- RhNi4CuAl6 [Amm2], neutral Ni-on-Al antisite (next to 6 Al, 6 Ni and 2 Rh), 24-atom cell: optB86b-vdW density of states within about 0.4 eV of the Fermi level 0.459 states/eV per atom
- CuTe₂Ti₆ [P6̄2m, no. 189]: DFT (LDA) density of states within about 0.4 eV of the Fermi level 0.945 states/eV per atom
- HfNiP₂ [P4/nmm, no. 129], substitutional Au on the Ni site, 1 in 8: DFT (PBEsol) density of states within about 0.4 eV of the Fermi level 0.452 states/eV per atom
- Pt₅Rh₃ [I4/mmm, no. 139]: DFT (LDA) density of states within about 0.4 eV of the Fermi level 1.604 states/eV per atom
- TaCo2 [Fd-3m]: HSE12 (remark: doubtful: the cells may be in different spin or electronic states, so their differences needn't come from the stated change) density of states within about 0.4 eV of the Fermi level 0.617 states/eV per atom, spin polarisation near the Fermi level 9.51 %, largest spin moment on one atom 1.937 μB
- MgPt₇ [Fm3̄m, no. 225], substitutional Fe on the Pt site (next to 12 Pt), 14.3% Fe: DFT (LDA) density of states within about 0.4 eV of the Fermi level 0.858 states/eV per atom, spin polarisation near the Fermi level -12.65 %, net spin moment of the cell 3.886 μB, largest spin moment on one atom 3.111 μB
- V8W5 [R-3m], neutral V vacancy (14-fold site), 52-atom cell: hybrid DFT (HSE06) density of states within about 0.4 eV of the Fermi level 0.530 states/eV per atom
- AgCu₅ [Cmmm, no. 65], substitutional Au on the Cu site (site 2 of 3), 1 in 30: BEEF-vdW density of states within about 0.4 eV of the Fermi level 0.285 states/eV per atom
- C₇Hf₅NbTi [Cm, no. 8], substitutional N on the C site (site 2 of 7), 1 in 21: OFR2 density of states within about 0.4 eV of the Fermi level 0.201 states/eV per atom
- SnSTe [I41md], As substituting for Te, 1 in 8: DFT (r2SCAN) density of states within about 0.4 eV of the Fermi level 0.297 states/eV per atom
- AlIr₂Mo₁₂Pt [Pmm2, no. 25]: HSE03 density of states within about 0.4 eV of the Fermi level 0.756 states/eV per atom
- MgO₄V₂ [I4₁/amd, no. 141], substitutional Fe on the vanadium site, 1 in 8: hybrid DFT (HSE06) density of states within about 0.4 eV of the Fermi level 0.000 states/eV per atom, net spin moment of the cell 3 μB, largest spin moment on one atom 4.154 μB
- Al₇Cu₂NiPt₂ [Cm, no. 8]: hybrid DFT (HSE06) density of states within about 0.4 eV of the Fermi level 0.357 states/eV per atom
- Y2Pt3PdGa2 [P3m1]: HISS density of states within about 0.4 eV of the Fermi level 0.418 states/eV per atom
- AgSn5 [Fmmm], neutral Ag-on-Sn antisite (site 2 of 3), 24-atom cell: rev-vdW-DF2 density of states within about 0.4 eV of the Fermi level 0.457 states/eV per atom
- CoIr₂V [P4/mmm, no. 123], substitutional Nb on the vanadium site, 1 in 8: hybrid DFT (HSE06) density of states within about 0.4 eV of the Fermi level 0.363 states/eV per atom
- AlPt₇ [Fm3̄m, no. 225], substitutional Ge on the Al site, 1 in 4: DFT (r2SCAN) density of states within about 0.4 eV of the Fermi level 0.933 states/eV per atom
- Ni5S5O3 [Cm]: DFT (PBEsol) density of states within about 0.4 eV of the Fermi level 0.603 states/eV per atom
- Ge₂Nb₃ [P4/mbm, no. 127], neutral Nb on the Ge site, 30-atom cell: r2SCAN+rVV10 density of states within about 0.4 eV of the Fermi level 0.524 states/eV per atom
- CrPd₆Zn [Pmmm, no. 47], substitutional Au on the Zn site, 1 in 4: hybrid DFT (HSE06) density of states within about 0.4 eV of the Fermi level 0.538 states/eV per atom, spin polarisation near the Fermi level -28.46 %, net spin moment of the cell 3.408 μB, largest spin moment on one atom 3.577 μB
- Nb2W2S3Se5 [Pm], neutral S-on-Se antisite (site 5 of 5), 24-atom cell: HSE06+D3(BJ) density of states within about 0.4 eV of the Fermi level 0.299 states/eV per atom
- A15 Nb3Si [Pm-3n], Sb substituting for Nb, 1 in 24: optB86b-vdW density of states within about 0.4 eV of the Fermi level 0.846 states/eV per atom
- NScZnZr₂ [P4/mmm, no. 123]: DFT (r2SCAN) density of states within about 0.4 eV of the Fermi level 0.440 states/eV per atom
- AuInLaSr [F4̄3m, no. 216], substitutional Ca on the La site, 1 in 8: r2SCAN+SOC density of states within about 0.4 eV of the Fermi level 0.635 states/eV per atom
- CaPdIn4 [P21/m]: DFT (PBEsol) density of states within about 0.4 eV of the Fermi level 0.358 states/eV per atom
- Mg₂ScSn [P4/mmm, no. 123], neutral Sc on the Sn site, 32-atom cell: hybrid DFT (HSE06) density of states within about 0.4 eV of the Fermi level 0.383 states/eV per atom
- NbFe2 [Fd-3m]: DFT (PBEsol) density of states within about 0.4 eV of the Fermi level 1.338 states/eV per atom, spin polarisation near the Fermi level -4.14 %, largest spin moment on one atom 1.004 μB
- Ba₂Ga₃Si [P6̄m2, no. 187], substitutional Sb on the Si site, 1 in 4: DFT (r2SCAN) density of states within about 0.4 eV of the Fermi level 0.453 states/eV per atom
- Co₂Si₂W [I4/mmm, no. 139], substitutional Nb on the W site, 1 in 5: BEEF-vdW (remark: doubtful: the average over energy may be far from the value at the Fermi level itself, and can even change the other way) density of states within about 0.4 eV of the Fermi level 0.675 states/eV per atom
- GeMoSi [P4/nmm, no. 129], neutral Ge on the Si site, 24-atom cell: MS1 density of states within about 0.4 eV of the Fermi level 0.129 states/eV per atom
- Ag₅Sc [Amm2, no. 38]: DFT (PBEsol) density of states within about 0.4 eV of the Fermi level 0.513 states/eV per atom
- La8SnSb3Te4 [R-3m]: DFT (LDA) density of states within about 0.4 eV of the Fermi level 0.375 states/eV per atom